DFT results

- one Ta adatom on freestanding perfect 1H-WSe₂ monolayer with the in-plane lattice expanded by 4% biaxially: HSE06+rVV10 on r2SCAN+rVV10 geometries (remark: the same calculation in r2SCAN+rVV10 missed its lab check; may not be converged) energy relative to the free atom (at the transition state for passing through) -1.52 eV
- a Ge dangling bond (backed by two Si and one Ge) with B in place of the Ge near the interface of SiO2 on relaxed Si0.25Ge0.75(001), 1.4 Å into the Si0.25Ge0.75 from interface 1: HSE06 hybrid DFT (remark: one site in one model) net spin moment (charge state 0) 0.00 μB, length of the B atom's shortest bond, to Si (charge state 0) 2.024 Å, intrinsic atomic orbital (IAO) charge of the B atom (charge state 0) -0.41 e
- zircon-type hafnium orthosilicate, diffusion of the Cl_O-V_O complex, path: the lowest for long-range travel, charge +1: r2SCAN meta-GGA (remark: not checked against measurements) migration barrier 4.20 eV, migration volume (positive if pressure raises the barrier) 0.1 Å³, slope of the migration barrier with tensile biaxial strain in the (001) plane -48 meV/%, slope of the migration barrier with tensile strain under uniaxial stress along [100] (minimum over orientations) -145 meV/%, slope of the migration barrier with tensile strain under uniaxial stress along [100] (maximum over orientations) 99 meV/%
- In-Ga-Zn oxide (amorphous, 2:1:2 metal atomic ratio), O atom (bonded to 3 In and 1 Zn at 1.99 to 2.31 Å), no defects, quench #6: r2SCAN meta-GGA (remark: such values missed their lab check; a learned potential made the glass) quadrupole coupling C_Q of ¹⁷O 1.76 MHz, field-gradient asymmetry η 0.71
- zircon (ZrSiO₄), lanthanum substituting for zirconium neighboring yttrium substituting for zirconium, ground-state configuration in each charge state: HSEsol (remark: the supercell may bias an open shell's anisotropy; not checked against measurements) lowest principal value of the elastic dipole (positive if it expands the crystal) (charge 0) 33.5 eV, middle principal value of the elastic dipole (positive if it expands the crystal) (charge 0) 35.1 eV, highest principal value of the elastic dipole (positive if it expands the crystal) (charge 0) 46.0 eV
- a-Ga-Zn-O (cation ratio Ga:Zn = 1:5), Zn atom (bonded to 3 O; to 4 O without the defect; 2.83 Å from the defect) at an O vacancy holding one H (charge +1; as H on metal; the missing O was bonded to 1 Ga and 3 Zn; nearest metals Ga at 1.8 Å, Zn at 2.1 Å, Zn at 2.6 Å, Zn at 2.8 Å and Ga at 3.2 Å): r2SCAN meta-GGA (remark: not checked against measurements; a learned potential made the glass; without the cell's charged background, about 0.2 eV higher per unit of positive charge; with the core hole its sign may differ) initial-state Zn 1s binding-energy shift (relative to its element's mean in the defect-free film) 0.74 eV, initial-state Zn 1s binding-energy shift (relative to the same atom without the defect) 0.44 eV
- single Au atom adsorbed at a close-packed step of Ta(110): transition-state theory on r2SCAN+rVV10 with PBEsol's prefactor (remark: this method missed its lab check on barriers; the program warned about an electronic state; the slab's magnetism may be an artefact; the prefactor is assumed, and may be tenfold off) rate per path of descending the step by exchange (25 °C) 9e-05 s⁻¹, rate per path of descending the step by exchange (100 °C) 0.15 s⁻¹, rate per path of descending the step by exchange (250 °C) 660 s⁻¹, rate per path of descending the step by exchange (400 °C) 71000 s⁻¹
- Si(001)/SiO₂ system, Si dangling bond (backed by three Si, a model of the Pb1 centre) near the interface, 0.6 Å into the Si from interface 2, total charge 0, reaction: Si-H + H2S → Si-SH + H2: HISS + transition-state theory with a kT/h prefactor (remark: one path at one site in one model; not checked against measurements) log10 of the zero-point-corrected reverse rate per second (at 125 °C) -13.4, log10 of the zero-point-corrected reverse rate per second (at 400 °C) -2.4
- wurtzite gallium(III) nitride (P6₃mc), cadmium substituting for gallium neighboring fluorine substituting for nitrogen, charge 0, spin 1/2, about C1 symmetry, nucleus: F with 2 Ga at 1.96 Å and 1 Cd at 2.36 Å, part of the defect, 2.48 Å from the atom with the most spin: HSE06 hybrid DFT (remark: this charge is never the stable one) net spin on the atom (in its Voronoi cell) 0.125 electrons, net s spin on the atom (in its PAW sphere) 0.015 electrons, net p spin on the atom (in its PAW sphere) 0.031 electrons
- zincite (zinc(II) oxide), molybdenum substituting for zinc, charge +2, spin 1, about C3v symmetry, nucleus: O with 3 Zn at 1.97 Å and 1 Mo at 2.19 Å, 2.19 Å from the atom with the most spin: r2SCAN on HSE06 geometries (remark: in a test radical the isotropic part was over 25% off the all-electron value) isotropic ¹⁷O hyperfine coupling a -1.10 MHz, axial ¹⁷O hyperfine coupling b (A∥ = a + 2b) 1.01 MHz
- the reaction Ta(CH3)3Cl2* → Ta(CH2)(CH3)2Cl2* + H* on Al-terminated Al3Ta(110) precovered with 3.6 CH3CH(CH2)CH3 per nm², 1.4 nm² cell: harmonic transition-state theory on RPBE//rev-vdW-DF2 (remark: the layer rearranges into a higher form than its reference, and a lower one may exist; may be too fast, as any rise to the separated fragments isn't counted; the reactant is unbound in this method, so this means little) log10 of the forward rate constant in s⁻¹ (200 °C) -20.6, log10 of the forward rate constant in s⁻¹ (300 °C) -15.1, log10 of the forward rate constant in s⁻¹ (400 °C) -11.2
- the reaction SiHCl3* → SiCl3* + H* on Si-terminated NbSi2(10-12) precovered with 16.3 F per nm², 1.53 nm² cell: optB88-vdW//rev-vdW-DF2 (remark: the same calculation in rev-vdW-DF2 missed its lab check on clean surfaces' barriers; the layer has a lower arrangement that the search missed; the barrier may be too high, as the path starts above the reactants' lowest state; the surface itself rearranges; the layer rearranges into a higher form than its reference, and a lower one may exist; may include a further rebuilding of the surface; the clean surface's value is doubtful) energy of the transition state less that on the clean surface, both relative to the gas 3.43 eV
- hydroxyl-terminated α-Al₂O₃(0001) (15.3 μ-OH/nm²), band of the antisymmetric Si-C stretch of CH3 bonded to Si (mixed with the Al-O stretch of OH bonded to two Al; rock of CH3 bonded to Si; 2 modes per cell) at the reacting site before the step O-SiMe3* + ZnEt2 → O-ZnEt* + SiMe3Et (earlier: SiMe3(NMe2) binds at O-H and loses NMe2 as HNMe2), slab model with a cell area of 1.4 nm²: r2SCAN+rVV10 mean length of the stretching bonds 1.881 Å, Cartesian force constant between the bond's two atoms (along the bond) 13.9 eV/Å², share of the named motion in the band 43 %
- monoclinic HfO2 (P21/c), In on Hf's site next to Zr on Hf's site, charge 0, spin 1/2, about C1 symmetry, nucleus: O with 3 Hf at 2.16 to 2.25 Å and 1 In at 2.21 Å, 2.62 Å from the atom with the most spin: PBEsol on HSE06 geometries isotropic ¹⁷O hyperfine coupling a -0.23 MHz, axial ¹⁷O hyperfine coupling b (A∥ = a + 2b) -3.93 MHz, quadrupole coupling eQVzz/h of ¹⁷O -1.25 MHz, net spin on the atom (in its Voronoi cell) 0.023 electrons
- single Pd atom adsorbed at a close-packed step of Rh(100): transition-state theory on PBEsol (remark: the same calculation in r2SCAN+rVV10 missed its lab check on barriers) rate per path of hopping on the terrace (25 °C) 0.0084 s⁻¹, rate per path of hopping on the terrace (100 °C) 7.1 s⁻¹, rate per path of hopping on the terrace (250 °C) 15000 s⁻¹, rate per path of hopping on the terrace (400 °C) 1.1e+06 s⁻¹
- one additional O atom incorporated in an amorphous Ta₅₀Si₂₀N₃₀ matrix, without quantum tunnelling, averaged across cells: RPBE + harmonic transition-state theory on rescaled r2SCAN geometries and vibrations (remark: not checked against measurements; a most stable site has a host atom moved to another place, and a lower one may have been missed; the glass itself settled at a site, which makes this unsure; a site's energy may be too low, if the glass itself settled; for H in metallic glasses such barriers are mostly above the measured ones; a learned potential made the glass; may be off by several orders of magnitude) log10 of the diffusivity in m²/s (25 °C) -45.5, log10 of the diffusivity in m²/s (100 °C) -37.7, log10 of the diffusivity in m²/s (400 °C) -23.9
- amorphous Ta₂O₅ bearing 4.7 OH groups per square nanometer, C atom (in C6H18N3Zr; bonded to 3 H and N; one of 6 alike) of the adsorbed product of the step O-H* + Zr(NMe2)4 → O-Zr(NMe2)3* + HNMe2, 0.79 nm⁻² coverage: PBEsol ΔSCF on r2SCAN+rVV10 geometries (remark: not checked against measurements; one small patch, and a learned potential made the glass; the surface is metastable, as it has a lower form; the product may have lower forms) core-level C 1s binding-energy shift (relative to C bonded to 3 H and N in gaseous Zr(NMe2)4, a mean over 8 such atoms) -0.77 eV
- 4H-silicon carbide, scandium substituting for silicon, 4H polytype, charge 0, spin 1/2, on the quasi-cubic site of Si, about Cs symmetry, nucleus: C with 4 Si at 1.87 to 1.89 Å, 2.95 Å from the atom with the most spin, mean of 2 alike: PBEsol on HSE06 geometries isotropic ¹³C hyperfine coupling a 2.00 MHz, axial ¹³C hyperfine coupling b (A∥ = a + 2b) 2.12 MHz, net spin on the atom (in its Voronoi cell) 0.018 electrons
- Cl at the Σ3 (112)[11̄0] symmetric tilt grain boundary of bcc W, solute swapped for a W atom 0.9 Å from the plane of the boundary, one per 0.74 nm² of boundary area: r2SCAN meta-GGA (remark: this method missed its lab check) segregation energy from a substitutional site in bulk W (negative if bound) -0.87 eV
- wurtzite aluminum nitride (P6₃mc), carbon substituting for nitrogen neighboring an aluminum-site vacancy, total spin moment of 0 μB in the 0 charge state and 1 μB in the -1 charge state, with a metastable structure in the 0 charge state: DD-r2SCAN (remark: one charge is never the lowest (negative U); the same atoms are lower as another defect; a lower electronic state was found) transition level above valence band (0/-1) 0.71 eV, transition level below conduction band (0/-1) 5.94 eV
- a-In-Ga-O (cation ratio In:Ga = 2:1), O atom (bonded to 3 In and 1 Ga; 3.22 Å from the defect) at an O vacancy (charge 0; the missing O was bonded to 3 In and 1 Ga; nearest metals In at 2.0 Å, In at 2.1 Å, In at 2.1 Å, Ga at 2.3 Å and Ga at 4.0 Å): HSE06 on r2SCAN geometries (remark: such values missed their lab check; a learned potential made the glass; it may ionize in a larger cell) quadrupole coupling C_Q of ¹⁷O -2.38 MHz
- Ni(PF3)4 adsorbed on Ni/Si-terminated NiSi(111) precovered with 3.9 I per nm², 1.54 nm² cell: rev-vdW-DF2 net Bader charge on the adsorbate -0.10 e, work function change on adsorption 0.04 eV, highest harmonic wavenumber of the adsorbate 897 cm-1
- the reaction SiH2OC(CF3)(CHC(CF3)(O))* → hfac* + SiH2* on Ir(100), hfac: hexafluoroacetylacetonate: RPBE//rev-vdW-DF2 (remark: the saddle is mainly another motion than the bond's breaking; further bonds break past the saddle) activation barrier from the adsorbed reactant 0.39 eV
- dissociation of adsorbed SiHF₃ into adsorbed SiF₃ and adsorbed H on the Si-terminated (021) surface of ZrSi₂ (c < a < b setting): optB88-vdW//rev-vdW-DF2 (remark: not checked against measurements) reaction energy (each species adsorbed separately) -1.08 eV
- Ruddlesden-Popper phase Ca₄Hf₃O₁₀, (001) epitaxial film at a biaxial misfit strain of 0%, P21/c phase: HSE06 on r2SCAN+rVV10 geometries (remark: not checked against measurements; the Ruddlesden-Popper cell can't hold tilts that may lower it) calculated band gap 6.20 eV
- zinc-blende gallium(III) arsenide (F4̄3m), oxygen substituting for arsenic, charge state 0, 1 unpaired spin, O displaced from the lattice site: HSE06 (partly with r2SCAN force constants) + T-matrix (remark: not checked against measurements; leaves out scattering by the defect's spin or reorientation) lowest resonant phonon-scattering frequency (sharp or broad, from the scattering phase shifts) 3.6 THz
- gaseous PCl(hmds), name: (bis(trimethylsilyl)amido)chlorophosphorus: ωB97M-V//ωB97X-D3(BJ) (remark: not checked against measurements) adiabatic ionization energy 6.31 eV
- decomposition of RuCl₂(CO)₃* to RuCl(CO)₃* + Cl* on Ru/Si-terminated RuSi(110) in the CsCl structure type, preloaded with 14.4 Si/nm², periodic surface cell of 0.97 square nanometres: RPBE//rev-vdW-DF2 (remark: the surface itself rearranges) activation barrier from the adsorbed reactant 0.54 eV, energy of the transition state relative to the gas-phase reactant -0.49 eV, energy of the transition state less that on the clean surface, both relative to the gas 0.50 eV
- amorphous SiO₂ with 1.4 free OH groups per nm², one impact of a neutral 5 eV F atom, 0 K slab, normal-incidence trajectory whose line lies 0.34 Å from O 0.6 Å under the top and 1.46 Å from Si 1.2 Å under the top: r2SCAN molecular dynamics (remark: one trajectory, not a mean; a learned potential made the glass) greatest depth of the F (below the host's highest atom, negative above it) 0.15 Å, closest approach of the projectile to any H atom 1.90 Å, closest approach of the projectile to any O atom 1.47 Å, closest approach of the projectile to any Si atom 1.38 Å
- In-Ga-Zn oxide (amorphous, 4:2:3 metal atomic ratio), O atom (bonded to 1 In, 1 Ga and 1 Zn; to 1 In, 1 Ga and 2 Zn without the defect; 3.20 Å from the defect) at an O vacancy with one H 3.7 Å away (charge -1; as H on metal; the missing O was bonded to 1 In, 1 Ga and 2 Zn; the metals nearest to the vacant site are Zn at 1.6 Å, In at 2.0 Å, In at 2.2 Å, Zn at 2.3 Å and Ga at 3.0 Å): HSE06 on r2SCAN geometries (remark: such values missed their lab check; a learned potential made the glass; it may ionize in a larger cell; metals trap two of the electrons, and in HSE06 such forms are almost never as stable as charge +1) quadrupole coupling C_Q of ¹⁷O 3.46 MHz
- solid Cr(C9H12O3)(CO)3 (C9H12O3 has SMILES COc1cc(OC)cc(OC)c1), R3c molecular crystal with 2 formula units in the primitive unit cell: rev-vdW-DF2 (remark: this method missed its lab check on differences between like compounds; probably too high, as the crystal has no thermal expansion or disorder) sublimation entropy at 298 K and 1 bar 229 J/(mol K)
- V_Si near the interface of ZrO₂/SiO₂ on Si(001), 4-fold Si-coordinated site in Si, 7.2 Å away from interface 1, where the upper Si(001) face meets SiO₂: HSE06 hybrid DFT (remark: one site in one model; one charge is only metastable; a nearby site is lower; a lower state of another sort isn't counted; this method missed its lab check) vertical level above valence band of Si (charge +2 to +1) 0.05 eV, relaxation energy after the vertical transition (charge +2 to +1) 0.15 eV, vertical level above valence band of Si (charge +1 to +2) -0.28 eV, relaxation energy after the vertical transition (charge +1 to +2) 0.18 eV, mass-weighted displacement ΔQ between the charge states (+2/+1) 2.2 amu^½ Å